CoNiSi4 [P4/mmm], +1% biaxial strain in the (001) plane; DFT-LDA; DOS near EF (about ±0.2 eV): 0.201 states/eV per atom; E_strain: 1.755 meV/atom; mean in-plane stress (negative in compression): 2.298 GPa